Computed values

Crystal & Space group & Theory & Density [g/cm³] & Mean distance to the nearest neighbour [Å] & Lattice constant a [Å] & Lattice constant c [Å] & Shortest distance from Pb to another atom [Å] & experiment \\
\hline
CsPbF3 & #140 & PBE & 5.697 & 2.602 & 6.854 & 9.856 & 2.464 & CsPbF3 (Pm-3m): density 6 g/cm³ \\